Simulation summary

Calculations on BiAsSe (Pnma, no. 62) with r2SCAN+SOC yield an electronic density of states near the Fermi level (within about 0.4 eV) of 0.096 states/eV per atom.
With GGA-PBEsol, we obtain for neutral antisite Ti on the Mo sublattice (8-fold site) in Mo<sub>2</sub>TaTi (P4mm, no. 99) (32-atom cell) an electronic density of states near the Fermi level (within about 0.4 eV) of 1.069 states/eV per atom.
With WC, we obtain for the (11-20) face of B8 AlP (8.9 Å film) an electronic density of states near the Fermi level (within about 0.4 eV) of 0.223 states/eV per atom.
With optB88-vdW, we obtain for SnPdY (P31m, no. 157) an electronic density of states near the Fermi level (within about 0.4 eV) of 0.420 states/eV per atom.